At the rev-vdW-DF2 level, a 2D sheet of ZrSe$_5$ (Cmcm, orthorhombic) (1 ML) shows a formation energy per atom of -0.65 eV atom⁻¹. At the DFT-r2SCAN level, MgPdGa (P-62m) shows a formation energy per atom of -0.57 eV atom⁻¹.